At the DFT (PBEsol) level, hexagonal diamond silicon(10$\bar{1}$0) (10.0 Å layer with hydrogen surface passivation) shows an electron affinity of 3.82 eV.
At the PBE+D3(BJ) level, a 2D sheet of silver nitrite [Imm2, #44] (3-layer) shows an ionization energy of 6.42 eV.
At the PBE+D3(BJ) level, Janus PtSSe [P3m1] shows a formation energy of -0.41 eV per atom.
At the DFT (PBEsol) level, a neutral Sc-on-In antisite in YSc2InN4 [I-4m2] (32-atom cell, from the pure elements) (remark: doubtful: it includes the strain energy of another functional's geometry) shows a formation energy of -4.39 eV.
According to DFT (LDA), a neutral Ge-on-Mo antisite in MoGeSi [I4mm] (27-atom cell) has a mean outward shift of the defect site's first shell of neighbours of 0.063 Å and a largest shift of a host atom of 0.075 Å.
According to DFT (r2SCAN), copper indium diselenide(11$\bar{2}$0) [R3m, #160] (6.1 Å thick film) (remark: doubtful: it includes the strain energy of another functional's geometry) has a surface energy of 0.37 J/m².
At the r²SCAN+D3(BJ) level, a neutral S vacancy (site 1 of 3) in HfZrS3Se [P3m1] (24-atom cell, from the pure elements) shows a formation energy of 4.73 eV.
At the MACE-MPA-0 (machine-learned potential) level, N-site C (site 3 of 4) in GeN$_{4}$Si$_{2}$ [P2$_{1}$/m, #11] (1 out of 16) shows a substitution energy of 2.67 eV.
At the DFT (PBE) level, a neutral H interstitial in sodium hydroxide [Pbcm, #57] (24-site supercell, all Δμ = 0 relative to the elemental phases) (remark: doubtful: it includes the strain energy of another functional's geometry) shows a formation energy of 2.81 eV.
According to DFT (PBE), a neutral vacant O site (next to 2 Ti and 1 Zr) in ordered Zr$_{0.5}$Ti$_{0.5}$O$_{2}$ [I$\bar{4}$m2, #119] (30-atom simulation cell, +1.6% equibiaxial strain parallel to (001)) (remark: doubtful: the moment doesn't fit the electron count, so bands are partly filled on this k-mesh) has a net spin moment of the cell of 1.118 μB and a largest spin moment on one atom of 0.226 μB.
At the DFT (LDA) level, a 2D sheet of rhombohedral chromium tribromide (number of layers: 1) shows an ionization energy of 6.30 eV.
At the DFT (r2SCAN) level, silver chromium disulfide(11$\bar{2}$0) [R3m, #160] (5.3 Å thick film) shows a work function of 5.37 eV.